Computed values

formula, space group, system, method, remark, result
glassy La2Si2O7, -, "reaction La-O + HCl → La-Cl + H-O of one molecule with one La-O bond, site: one bond selected for low TS energy, length: 2.41 Å, attacked La neighbours: 7 O, leaving O neighbours: 1 Si + 2 La, angles to the bond at O: 97°, 121°", rev-vdW-DF2 on r2SCAN+rVV10 geometries, the same calculation in r2SCAN+rVV10 missed its lab check on reaction energies; a learned potential made the glass; other bonds change too; the search is unsure in glasses with a metal; the molecule falls apart with no barrier; the attacked bond doesn't fully break, E(product) − E(empty glass) − E(free molecule) -1.25 eV
c-In2O3, -, "selenium at the oxygen position (Se_O), N↑ − N↓ equivalent to 1 μB at q = +5 and 0 μB at q = +4", r2SCAN + one-dimensional multiphonon theory with HSE06 coupling, "it has rearranged away from the named sites; one charge is never the lowest (negative U); an unsure charge correction; one charge would lose its carrier to a band; from an extrapolated curve; other routes probably dominate; such values missed their lab check badly, and real capture can be far faster", "direct nonradiative multiphonon electron capture cross section at T = 300 K, initial charge state +5 2e-20 cm²"
HfZrO4, Pc, "Sc on Hf's site next to interstitial H, net spin 1 μB at charge -1 and 0 μB at charge -2", HISS, one charge is never the lowest (negative U); this method missed its lab check, transition level ε(-1/-2) measured from the VBM 3.59 eV; transition level ε(-1/-2) measured down from the CBM 2.91 eV
bilayer of BiTeI (I-Bi-Te from the bottom) on BiTeI (Te-Bi-I from the bottom) in AbC BcA stacking, -, "stacking order: bottom → top, anions: uppercase", r2SCAN+rVV10, not checked against measurements, "valence-band maximum (VBM) energy referenced to the upper vacuum level, at a fraction 0.24 of the path from Γ to K -5.771 eV; layer-projected weight of the valence band maximum (VBM) on layer 1 from the bottom 50 %; layer-projected weight of the valence band maximum (VBM) on layer 2 from the bottom 50 %; conduction band edge at Γ with respect to the vacuum level above the slab -4.047 eV; layer-projected weight of the conduction band minimum (CBM) on layer 1 from the bottom 50 %; layer-projected weight of the conduction band minimum (CBM) on layer 2 from the bottom 50 %"
cubic Cu, "Fm-3m, #225", "randomly placed Ar atoms on Cu sites, c = 5.8/100 per lattice site", LDA on PBEsol geometries, "the lattice partly rebuilt itself on relaxing; a cell changed shape, which a film might not allow", density of states at the Fermi level 0.29 states/(eV atom)
monoclinic ZrO2, P21/c, "Ca on Zr's site next to F on O's site, charge 0, spin 1/2, on the O site with 3 Zr at a mean 2.09 Å, about C1 symmetry", r2SCAN on HSE06 geometries, this charge is never the stable one, total spin population on the Ca atoms 0.01 electrons; total spin population on the F atoms 0.00 electrons; total spin population on the O atoms 1.01 electrons; total spin population on the Zr atoms -0.03 electrons
zinc-blende GaAs, -, "complex of a hydrogen interstitial defect and a gallium-on-arsenic antisite defect (H_i–Ga_As), q = 0, S = 1/2, approximate Cs symmetry", HSE, -, total spin population on the As atoms 0.37 electrons; total spin population on the Ga atoms 0.58 electrons; total spin population on the H atoms 0.05 electrons
"cerium-doped HfO2 in the polar Pca2_1 phase, Ce on 12.5% of cation sites", -, "(001)-oriented film at +2% epitaxial strain, biaxial, one Hf28Ce4O64 special quasirandom structure, uniform switching in which polar layers become spacers and vice versa", HSE06 on r2SCAN+rVV10 geometries, "not checked against measurements; the path passes a structure below both polar states; may be too low, as this method's own top may lie elsewhere", ferroelectric switching barrier 9.5 meV per formula unit